1. amorphous In-Ga-Zn oxide (In:Ga:Zn = 1:1:4), In atom (neighbours O at 2.04, 2.06, 2.08 and 2.08 Å; nearest metal Zn at 3.10 Å; 4.53 Å from the defect) at an O vacancy holding one H (charge 0; as H on metal; the missing O was bonded to 1 Ga and 2 Zn; nearest metals Ga at 1.9 Å, Zn at 2.0 Å, Zn at 2.3 Å, In at 2.8 Å and Zn at 3.5 Å): LAK on r2SCAN geometries (remark: a learned potential made the glass; it may ionize in a larger cell; this form is never the stable one in HSE06) l = 0 component of the spin population in the atom's PAW augmentation sphere 0.001 electrons, p spin population ρ$_{p}$ inside the atom's PAW sphere -0.002 electrons, spin-up minus spin-down d occupation in the atom's PAW sphere 0.000 electrons